Computed values

1. Bi2Sb2S3Te3 (space group Pm), sheet, 1 layer: TASK conduction band minimum below the vacuum level 4.01 eV
2. GaLa2N3 (001) surface (space group C2/c), 5.9 Å film: DFT (PBEsol) conduction band minimum below the vacuum level 2.46 eV